Calculated properties

formula	space group	method	remark	result
La2RuVO6	P4/mmm	rSCAN	doubtful	density of states within about 0.2 eV of the Fermi level 0.356 states/eV per atom; spin polarisation near the Fermi level 91.73 %; largest spin moment on one atom 1.485 μB
PtCoFe2	#160	r2SCAN meta-GGA	doubtful: it includes the strain energy of another functional's geometry	energy of formation -0.1 eV per atom